- amorphous HfO$_2$ surface bearing 6.7 OH groups per nm², reaction C2H5S* + H2O → EtSH + OH* at a full inhibitor layer of ethanethiol (bound by EtSH + OH* → C2H5S* + H2O; 3.3 per nm²), 1.19 nm² supercell, gas pressure 10 Pa: transition-state theory on rev-vdW-DF2//r2SCAN+rVV10 (remark: r2SCAN+rVV10 missed its lab check on layers' densities and losses; one patch of a glass that a learned potential made; the reference surface relaxed to a lower form) Arrhenius activation energy for desorption of the gaseous product at 250 °C 0.46 eV, log10 of the first-order rate constant for desorption of the gaseous product in s⁻¹ at 250 °C 12.7
- amorphous SiO$_2$ surface bearing 4.1 OH groups per nm², reaction O-H* + Mo(MeCp)(CO)2(NO) → O-Mo(CO)2(NO)* + MeCpH (Mo(MeCp)(CO)2(NO) = dicarbonyl(methylcyclopentadienyl)(nitrosyl)molybdenum) at a full inhibitor layer of bis(dimethylamino)dimethylsilane (bound by SiMe2(NMe2)2 + H* → SiC4H12N* + C2H7N; 2.1 per nm²), less one molecule per cell,, 1.45 nm² supercell, gas pressure 10 Pa: transition-state theory on optB88-vdW//r2SCAN+rVV10 (remark: not checked against measurements; one patch of a glass that a learned potential made; the reference layer relaxed to a lower form; the slab has a lower form; with estimated vibrations) Arrhenius activation energy for desorption of the gaseous product at 250 °C 1.19 eV, log10 of the first-order rate constant for desorption of the gaseous product in s⁻¹ at 250 °C 6.2
- amorphous Si$_3$N$_4$, surface groups: 4.3 NH$_2$/nm² + 4.3 NH/nm², reaction [C2H4S2]H* + Ru(EtCp)2 → [C2H4S2]Ru(EtCp)* + EtCpH (Ru(EtCp)2 = bis(ethylcyclopentadienyl)ruthenium) at a full inhibitor layer of 1,2-ethanedithiol (bound by ethanedithiol + NH2* → C2H5S2* + NH3; 3.4 per nm²), less one molecule per cell,, 1.16 nm² supercell, gas pressure 10 Pa: transition-state theory on rev-vdW-DF2//r2SCAN+rVV10 (remark: not checked against measurements; its edge-sharing tetrahedra may be unusually reactive; one patch of a glass that a learned potential made; the reference layer relaxed to a lower form; the slab has a lower form; with estimated vibrations) Arrhenius activation energy for desorption of the gaseous product at 250 °C 1.89 eV, log10 of the first-order rate constant for desorption of the gaseous product in s⁻¹ at 250 °C 0.2